Computed values

LAK on r²SCAN geometries gives In2O3 (cubic, Ia-3) with a substitutional Bi content of 4.8×10²⁰/cm³ (1.56% of In lattice sites) (charge-neutral periodic doping, site bonded to 6 oxygen atoms, cell fixed to the undoped r2SCAN lattice, dopant site symmetry -3, no spin-orbit interaction) (remark: not checked against measurements; another form is close in energy, and other methods may prefer it) a conduction electron group velocity as a fraction of the undoped band's at the filling level for one electron per dopant atom, corrected for folding by the dopant superlattice of 0.94, a spectral weight of the unfolded conduction band at the level corresponding to one electron per dopant of 89 %, a Bi character of the CB (at EF for 1 e⁻ per dopant) of 1.3 % and a host CB weight on the substitution site before doping (at EF for one electron per dopant) of 1.0 %.